hybrid DFT (HSE06) gives an O vacancy with added F near the interface of Al2O3 on In-terminated InP(001) (0.1 Å into the amorphous Al2O3 from interface 1, the upper cation-terminated (001) face of InP against Al2O3) (remark: one site in one model; includes a wider rearrangement of the stack; a lower structure may be missing; not checked against measurements) a binding energy of F referenced to interstitial F (5.8 Å into the amorphous Al$_2$O$_3$), Fermi energy at the VBM of InP, positive = bound of 3.46 eV.